Computed values

* Au₃La₃AsP₂H₃ (R3): r²SCAN Debye temperature (elastic) 295.0 K
* Au₃Ag₅ (P2/m): r²SCAN Debye temperature (elastic) 191.4 K
* Hf2PtSi2 (C2/m), on the lattice of Hf2NiSi2: GGA-PBEsol Debye temperature (elastic) 323.0 K
* TaTl₂RbSe₄ (I4̄2m): GGA-PBEsol Debye temperature (elastic) 99.09 K
* RuW₃S₄ (P1̄): GGA-PBEsol Debye temperature (elastic) 371.1 K
* NbTiSb (I4mm): GGA-PBEsol Debye temperature (elastic) 404.2 K
* HgCaPH (R3̄m): GGA-PBEsol Debye temperature (elastic) 306.8 K
* MnCrHf₂ (Fm3̄m): r²SCAN Debye temperature (elastic) 311.8 K
* Ni₂Cr (Pnma): r²SCAN Debye temperature (elastic) 504.3 K
* Sn₂V (Fddd): GGA-PBEsol Debye temperature (elastic) 329.9 K
* Ge₉Sn (I4̄): GFN1-xTB (tight binding) Debye temperature (elastic) 286.7 K
* cobalt disilicide (C2/m): r²SCAN Debye temperature (elastic) 570.2 K [measured: CoSi2 (Fm-3m): Debye temperature = 510 K]
* GaCoRuNb (F4̄3m), in the NbRuCoAl lattice: GGA-PBEsol Debye temperature (elastic) 360.3 K
* LaInHgTe3 (Cmcm): BEEF-vdW Debye temperature (elastic) 113.8 K
* magnesium metagermanate (Pnma), in the MgSiO₃ lattice: SG4 Debye temperature (elastic) 851.5 K
* Mo₂NbZrSi₂ (Pmn2₁): r²SCAN Debye temperature (elastic) 505.9 K
* Ir₂Ti (Cmmm): r²SCAN Debye temperature (elastic) 398.5 K
* Zn₂HgCdS₄ (Pm), in the CdHgZn₂Se₄ lattice: GGA-PBEsol Debye temperature (elastic) 250.6 K
* Al₄CuNiCo₂ (Pmm2): GGA-PBEsol Debye temperature (elastic) 563.0 K
* Zr₂Al₂Se₃S₃ (Pm): r²SCAN Debye temperature (elastic) 337.4 K
* VTaO₄ (Pmc2₁): r²SCAN Debye temperature (elastic) 403.1 K
* V5Pb (Cmmm): HSE Debye temperature (elastic) 406.4 K
* Al₃Ga₄As₇ (C2), C2 chemical order, 62% hetero-pairs: GFN1-xTB (tight binding) Debye temperature (elastic) 294.6 K
* Bi₂ZrTi₃P₂ (P3̄m1), P3m1 chemical order, 4% hetero-pairs: GGA-PBEsol Debye temperature (elastic) 351.7 K
* Sc₂SbS (R3̄m), in the Sc₂BiS lattice: r²SCAN Debye temperature (elastic) 384.9 K
* Ag₃NiPt₂ (C2/m): GGA-PBEsol Debye temperature (elastic) 275.9 K
* InAuSr (Pnma): GGA-PBEsol Debye temperature (elastic) 176.3 K
* BiGaIr₂Nb₂ (I4̄2d), in the Nb₂Co₂GaBi lattice: GGA-PBEsol Debye temperature (elastic) 316.7 K
* Na₂CsCl₃ (P3̄m1): DFT-LDA Debye temperature (elastic) 231.4 K
* Be2Hg2ZnTe5 (I-4m2): GGA-PBEsol Debye temperature (elastic) 199.9 K
* BaLa2Cu (R-3m): GGA-PBEsol Debye temperature (elastic) 95.83 K
* NiRu₄Ge₅ (C2/m): GGA-PBEsol Debye temperature (elastic) 275.4 K